Simulation summary

intermetallic Y3NiPt2Sn3 in No. 189
functional: DFT-r2SCAN
DOS at the Fermi level (SOC included): 0.29 per eV per atom

AgGeF5 in No. 15
functional: DFT-r2SCAN
hole effective mass at 18° from the normal to the ab plane: 32 m_0
hole effective mass m_h* at 18° from [100]: 47 m_0

C32H34 in No. 2
functional: r2SCAN+rVV10
hole effective mass along [010]: 8.7 m_0

intermetallic LaIrPt in No. 187
functional: DFT-r2SCAN
CIE L*: 80
CIE 1976 a* coordinate: 2
CIELAB b*: 0.00
CIELAB chroma C*: 2

intermetallic NiPt6Ga2 in No. 12
functional: DFT-r2SCAN
mean atomic volume: 15 Å^3/atom

intermetallic WRh2Pt in No. 38
functional: DFT-r2SCAN
average volume of tungsten atoms by Bader partitioning: 12.9 Å^3
average volume of rhodium atoms by Bader partitioning: 14.3 Å^3
average volume of platinum atoms by Bader partitioning: 16.2 Å^3

scandium manganese silicide (Sc2Mn3Si5) in No. 72
functional: DFT-r2SCAN
local magnetic moment on Sc: -0.07 μB

ZrTaV2Ge2 in P4mm
functional: DFT-r2SCAN
rigidity modulus: 69.9 GPa
elastic modulus (E): 184 GPa
Poisson coefficient: 0.31
ρ_calc: 8.98 g/cc
hydrostatic bulk modulus: 164 GPa
universal elastic anisotropy (A_U): 5.5